Computed values

Task: estimate the transition-state theory on rev-vdW-DF2//r2SCAN+rVV10 result for the reaction [C6H13S]* + HfCl4 → Cl* + [C6H13S]HfCl3 at a full inhibitor layer of hexanethiol (bound by HexSH → C6H13S* + ½ H2; 6.1 per nm²), less one molecule per cell, on bare Cu(111) surface (at a gas pressure of 10 Pa, in a 1.48 nm² simulation cell) (remark: not checked against measurements; from a constrained structure, not a true saddle; the products lie above the transition state; the top may be a constrained point on the way into the layer; with estimated vibrations).
Answer: log10(net TOF / s⁻¹) at 150 °C, without competing reactions -12.1, log10(net TOF / s⁻¹) at 250 °C, without competing reactions -9.9 and log10(net TOF / s⁻¹) at 350 °C, without competing reactions -8.4

Q: What does transition-state theory on r2SCAN+rVV10 give for the reaction [C5H7O2]* + HfCl4 → Cl* + [C5H7O2]HfCl3* at a full inhibitor layer of acetylacetone (enol) (bound by Hacac + OH* → C5H7O2* + H2O; 2.0 per nm²) on OH-terminated amorphous TiO2 (4.1 OH nm⁻²) (at a gas pressure of 10 Pa, in a 1.46 nm² simulation cell) (remark: not checked against measurements; a higher saddle may lie on the way; one patch of a glass that a learned potential made; the product can fall back, so it assumes a further step that takes 1 s; with estimated vibrations)?
A: The log10(net TOF / s⁻¹) at 150 °C, without competing reactions is -10.2, the log10(net TOF / s⁻¹) at 250 °C, without competing reactions is -8.3 and the log10(net TOF / s⁻¹) at 350 °C, without competing reactions is -7.0.

Q: What does transition-state theory on optB88-vdW//r2SCAN+rVV10 give for the reaction O-H* + Ru(chd)(CO)3 → O-Ru(CO)3(chd·H)* (Ru(chd)(CO)3 = tricarbonyl(1,3-cyclohexadiene)ruthenium) at a full inhibitor layer of butylphosphonic acid (bound by BuPO3H2 + OH* → PC4H10O3* + H2O; 3.4 per nm²), less one molecule per cell, on OH-terminated amorphous SiO2 (4.1 OH nm⁻²) (at a gas pressure of 10 Pa, in a 1.45 nm² simulation cell) (remark: not checked against measurements; one patch of a glass that a learned potential made; the product can fall back, so it assumes a further step that takes 1 s; the slab has a lower form; with estimated vibrations)?
A: The log10(net TOF / s⁻¹) at 150 °C, without competing reactions is -19.6, the log10(net TOF / s⁻¹) at 250 °C, without competing reactions is -18.7 and the log10(net TOF / s⁻¹) at 350 °C, without competing reactions is -18.1.

Q: What does transition-state theory on optB88-vdW//r2SCAN+rVV10 give for the reaction Ru(tmm)(CO)3 → Ru(tmm)(CO)2* + CO* (Ru(tmm)(CO)3 = tricarbonyl(trimethylenemethane)ruthenium) at a full inhibitor layer of CF3COOH (bound by CF3COOH → C2O2F3* + ½ H2; 6.3 per nm²) on bare Ru(0001) (1.57 nm² cell, gas at 10 Pa) (remark: not checked against measurements; a structure isn't fully relaxed; a surface atom is drawn up, over an unknown barrier; from a constrained structure, not a true saddle; its electronic state is in doubt; other bonds change too; the final products' energy is unknown; the inhibitors move aside, over an unknown barrier; the top may be a constrained point on the way into the layer; with estimated vibrations)?
A: The log10(net TOF / s⁻¹) at 150 °C, without competing reactions is -64.8, the log10(net TOF / s⁻¹) at 250 °C, without competing reactions is -52.6 and the log10(net TOF / s⁻¹) at 350 °C, without competing reactions is -44.3.

Task: estimate the transition-state theory on HSE06-D3(BJ)//r2SCAN+rVV10 result for the reaction [C5H7O2]* + Ru(EtCp)2 → EtCp* + [C5H7O2]Ru(EtCp) (Ru(EtCp)2 = bis(ethylcyclopentadienyl)ruthenium) at a full inhibitor layer of acetylacetone (enol) (bound by Hacac + NH2* → C5H7O2* + NH3; 3.4 per nm²) on amorphous Si3N4 surface with 4.3 NH2 nm⁻² and 4.3 NH nm⁻² (at a gas pressure of 10 Pa, in a 1.16 nm² simulation cell) (remark: not checked against measurements; from a constrained structure, not a true saddle; its edge-sharing tetrahedra may be unusually reactive; one patch of a glass that a learned potential made; the final products' energy is unknown; the slab has a lower form; with estimated vibrations).
Answer: log10(net TOF / s⁻¹) at 150 °C, without competing reactions -91.2, log10(net TOF / s⁻¹) at 250 °C, without competing reactions -74.0 and log10(net TOF / s⁻¹) at 350 °C, without competing reactions -62.4

Q: What does transition-state theory on optB88-vdW//r2SCAN+rVV10 give for the reaction Si-H* + SiH3Me → Si-SiH2Me* + H2 (SiH3Me = methylsilane) on H-terminated Si(110) (one H per top-layer Si atom) (at a gas pressure of 10 Pa, in a 1.25 nm² simulation cell) (remark: r2SCAN+rVV10 missed its lab check on sticking probabilities; a lower path may exist)?
A: The log10(net TOF / s⁻¹) at 150 °C, without competing reactions is -25.1, the log10(net TOF / s⁻¹) at 250 °C, without competing reactions is -20.0, the log10(net TOF / s⁻¹) at 350 °C, without competing reactions is -16.5 and the log10(net TOF / s⁻¹) at 450 °C, without competing reactions is -13.9.

Task: estimate the transition-state theory on rev-vdW-DF2//r2SCAN+rVV10 result for the reaction RuCp2 → C10H9Ru* + H* (by C-H scission, and then H2O leaves to the gas, taking the surface's OH with it; RuCp2 = bis(cyclopentadienyl)ruthenium) on wurtzite CoO(0001) with 5.7 bridging OH per nm² (a model of native cobalt oxide) (at a gas pressure of 10 Pa, in a 1.40 nm² simulation cell) (remark: this method missed its lab check on sticking probabilities; a higher saddle may lie on the way; an unconfirmed saddle; an upper limit; from a constrained structure, not a true saddle; this method nearly closes the oxide's gap).
Answer: log10(net TOF / s⁻¹) at 150 °C, without competing reactions -0.7, log10(net TOF / s⁻¹) at 250 °C, without competing reactions -0.4, log10(net TOF / s⁻¹) at 350 °C, without competing reactions -0.2 and log10(net TOF / s⁻¹) at 450 °C, without competing reactions -0.1

Q: What does transition-state theory on rev-vdW-DF2//r2SCAN+rVV10 give for the reaction Hf(NMe2)4 → HfC8H24N4(H2)* (in which the surface's O-H bond parts, with what it took from the surface in brackets; Hf(NMe2)4 = tetrakis(dimethylamido)hafnium) on OH-terminated amorphous Ta2O5 (4.7 OH nm⁻²) (at a gas pressure of 10 Pa, in a 1.27 nm² simulation cell) (remark: this method missed its lab check on sticking probabilities; no saddle was found; one patch of a glass that a learned potential made; the product can fall back, so it assumes a further step that takes 1 s; the slab has a lower form)?
A: The log10(net TOF / s⁻¹) at 150 °C, without competing reactions is 4.1, the log10(net TOF / s⁻¹) at 250 °C, without competing reactions is 3.9, the log10(net TOF / s⁻¹) at 350 °C, without competing reactions is 0.5 and the log10(net TOF / s⁻¹) at 450 °C, without competing reactions is -2.3.

Q: What does transition-state theory on HSE06-D3(BJ)//r2SCAN+rVV10 give for the reaction Hf(NMe2)4 → HfC8H24N4(H)* (in which the surface's O-H bond parts, with what it took from the surface in brackets; Hf(NMe2)4 = tetrakis(dimethylamido)hafnium) on a-Si2N2O with NH2, OH and NH surface densities of 1.7, 3.4 and 3.4 nm⁻² (at a gas pressure of 10 Pa, in a 1.18 nm² simulation cell) (remark: r2SCAN+rVV10 missed its lab check on sticking probabilities; crowded by its periodic images; from a constrained structure, not a true saddle; its edge-sharing tetrahedra may be unusually reactive; one patch of a glass that a learned potential made; the adsorbed molecule has a nearly broken bond; the product can fall back, so it assumes a further step that takes 1 s; the slab has a lower form; with estimated vibrations)?
A: The log10(net TOF / s⁻¹) at 150 °C, without competing reactions is -3.4, the log10(net TOF / s⁻¹) at 250 °C, without competing reactions is -6.8, the log10(net TOF / s⁻¹) at 350 °C, without competing reactions is -9.2 and the log10(net TOF / s⁻¹) at 450 °C, without competing reactions is -10.9.

Q: What does transition-state theory on rev-vdW-DF2//r2SCAN+rVV10 give for the reaction MoO2Cl2 → MoO2Cl* + Cl* at a full inhibitor layer of butylamine (bound by BuNH2 → C4H10N* + ½ H2; 5.9 per nm²) on bare Mo(110) surface (at a gas pressure of 10 Pa, in a 1.54 nm² simulation cell) (remark: not checked against measurements; from a constrained structure, not a true saddle; the adsorbed precursor is ionized, so this holds only at about one per cell; the inhibitors move aside, over an unknown barrier; the rate leaves out the wait in a deeper state, so may be far too fast; the top may be a constrained point on the way into the layer; with estimated vibrations)?
A: The log10(net TOF / s⁻¹) at 250 °C, without competing reactions is -18.5, the log10(net TOF / s⁻¹) at 400 °C, without competing reactions is -14.5 and the log10(net TOF / s⁻¹) at 550 °C, without competing reactions is -11.9.

Task: estimate the transition-state theory on ωB97M-V//r2SCAN+rVV10 result for the reaction O-H* + Mo(MeCp)(CO)2(NO) → O-Mo(CO)2(NO)* + MeCpH (Mo(MeCp)(CO)2(NO) = dicarbonyl(methylcyclopentadienyl)(nitrosyl)molybdenum) at a full inhibitor layer of acetylacetone (enol) (bound by Hacac + OH* → C5H7O2* + H2O; 3.6 per nm²), less one molecule per cell, on OH-terminated amorphous Al2O3 (7.2 OH nm⁻²) (at a gas pressure of 10 Pa, in a 1.11 nm² simulation cell) (remark: not checked against measurements; one patch of a glass that a learned potential made; the slab has a lower form; with estimated vibrations).
Answer: log10(net TOF / s⁻¹) at 150 °C, without competing reactions -18.0, log10(net TOF / s⁻¹) at 250 °C, without competing reactions -15.0 and log10(net TOF / s⁻¹) at 350 °C, without competing reactions -12.9

Task: estimate the transition-state theory on r2SCAN+rVV10 result for the reaction MoCp2H2 → MoH(C5H5)2* + H* (MoCp2H2 = bis(cyclopentadienyl)dihydridomolybdenum) on Cu native-oxide surrogate, Cu2O(100) with 5.6 bridging OH per square nanometer (at a gas pressure of 10 Pa, in a 1.43 nm² simulation cell) (remark: this method missed its lab check on sticking probabilities; a lower path may exist; the product can fall back, so it assumes a further step that takes 1 s).
Answer: log10(net TOF / s⁻¹) at 150 °C, without competing reactions -8.0, log10(net TOF / s⁻¹) at 250 °C, without competing reactions -6.7, log10(net TOF / s⁻¹) at 350 °C, without competing reactions -7.1 and log10(net TOF / s⁻¹) at 450 °C, without competing reactions -8.0

Task: estimate the transition-state theory on HSE06-D3(BJ)//r2SCAN+rVV10 result for the reaction O-H* + MoCl5 → O-MoCl4* + HCl at a full inhibitor layer of acetylacetone (enol) (bound by Hacac + OH* → C5H7O2* + H2O; 3.3 per nm²), less one molecule per cell, on OH-terminated amorphous HfO2 (6.7 OH nm⁻²) (at a gas pressure of 10 Pa, in a 1.19 nm² simulation cell) (remark: not checked against measurements; its electronic state is in doubt; one patch of a glass that a learned potential made; with estimated vibrations).
Answer: log10(net TOF / s⁻¹) at 250 °C, without competing reactions 4.0, log10(net TOF / s⁻¹) at 400 °C, without competing reactions 3.2 and log10(net TOF / s⁻¹) at 550 °C, without competing reactions 2.6

Q: What does transition-state theory on r2SCAN+rVV10 give for the reaction C4H12NSi* + H2O → C4H13NOSi + H* at a full inhibitor layer of bis(dimethylamino)dimethylsilane (bound by SiMe2(NMe2)2 → SiC4H12N* + C2H6N*; 1.1 per nm²) on TiN(100) (clean surface) (at a gas pressure of 10 Pa, in a 1.78 nm² simulation cell) (remark: this method missed its lab check on layers' densities and losses; from a constrained structure, not a true saddle; its electronic state is in doubt; with estimated vibrations)?
A: The log10(net TOF / s⁻¹) at 150 °C, without competing reactions is -18.8, the log10(net TOF / s⁻¹) at 250 °C, without competing reactions is -14.6, the log10(net TOF / s⁻¹) at 350 °C, without competing reactions is -11.7 and the log10(net TOF / s⁻¹) at 450 °C, without competing reactions is -9.6.

Q: What does transition-state theory on optB88-vdW//r2SCAN+rVV10 give for the reaction BuCHCH2 → C6H11* + H* (by C-H scission; BuCHCH2 = 1-hexene) on bare W(110) (1.13 nm² cell, gas at 10 Pa) (remark: r2SCAN+rVV10 missed its lab check on sticking probabilities; assumes that the H is carried off)?
A: The log10(net TOF / s⁻¹) at 150 °C, without competing reactions is 4.4, the log10(net TOF / s⁻¹) at 250 °C, without competing reactions is 4.4, the log10(net TOF / s⁻¹) at 350 °C, without competing reactions is 4.4 and the log10(net TOF / s⁻¹) at 450 °C, without competing reactions is 4.3.

Q: What does transition-state theory on r2SCAN+rVV10 give for the reaction [C4H9S]* + MoCl5 → Cl* + [C4H9S]MoCl4 at a full inhibitor layer of butanethiol (bound by BuSH + OH* → C4H9S* + H2O; 3.0 per nm²), less one molecule per cell, on m-ZrO2(-111) hydroxylated with 4.5 bridging OH nm⁻² (at a gas pressure of 10 Pa, in a 1.33 nm² simulation cell) (remark: not checked against measurements; in the adsorbed product the ligand only bridges to the surface; no saddle was found; the products lie above the transition state; with estimated vibrations)?
A: The log10(net TOF / s⁻¹) at 250 °C, without competing reactions is 2.0, the log10(net TOF / s⁻¹) at 400 °C, without competing reactions is 4.1 and the log10(net TOF / s⁻¹) at 550 °C, without competing reactions is 4.0.

Task: estimate the transition-state theory on r2SCAN+rVV10 result for the reaction N-H* + HfCp(NMe2)3 → N-Hf(C5H5)(NMe2)2* + HNMe2 (HfCp(NMe2)3 = (cyclopentadienyl)tris(dimethylamido)hafnium) on AlN(0001) with a mixed 3:1 NH2:NH3 termination, one group on every top Al atom (at a gas pressure of 10 Pa, in a 1.00 nm² simulation cell) (remark: this method missed its lab check on sticking probabilities; an upper limit; the final products' energy is unknown; the polar slab has an unscreened field; the product isn't quite the equation's).
Answer: log10(net TOF / s⁻¹) at 150 °C, without competing reactions -20.9, log10(net TOF / s⁻¹) at 250 °C, without competing reactions -17.7, log10(net TOF / s⁻¹) at 350 °C, without competing reactions -15.6 and log10(net TOF / s⁻¹) at 450 °C, without competing reactions -14.0

Task: estimate the transition-state theory on r2SCAN+rVV10 result for the reaction [C2H5O]* + HfCl4 → Cl* + [C2H5O]HfCl3 at a full inhibitor layer of ethanol (bound by EtOH → C2H5O* + ½ H2; 5.4 per nm²) on bare Co(0001) (1.47 nm² cell, gas at 10 Pa) (remark: not checked against measurements; a lower path may exist; from a constrained structure, not a true saddle; the top may be a constrained point on the way into the layer; with estimated vibrations).
Answer: log10(net TOF / s⁻¹) at 150 °C, without competing reactions -6.3, log10(net TOF / s⁻¹) at 250 °C, without competing reactions -5.0 and log10(net TOF / s⁻¹) at 350 °C, without competing reactions -4.1

Q: What does transition-state theory on rev-vdW-DF2//r2SCAN+rVV10 give for the reaction O-H* + Ru(EtCp)2 → O-Ru(EtCp)* + EtCpH (Ru(EtCp)2 = bis(ethylcyclopentadienyl)ruthenium) on amorphous MoO3 with an OH density of 4.1 nm⁻², as a model of native Mo oxide (at a gas pressure of 10 Pa, in a 1.46 nm² simulation cell) (remark: this method missed its lab check on sticking probabilities; an electron probably moves on adsorption; its electronic state is in doubt; one patch of a glass that a learned potential made; the adsorbed molecule is an ion)?
A: The log10(net TOF / s⁻¹) at 150 °C, without competing reactions is -3.0, the log10(net TOF / s⁻¹) at 250 °C, without competing reactions is -2.2, the log10(net TOF / s⁻¹) at 350 °C, without competing reactions is -2.0 and the log10(net TOF / s⁻¹) at 450 °C, without competing reactions is -1.9.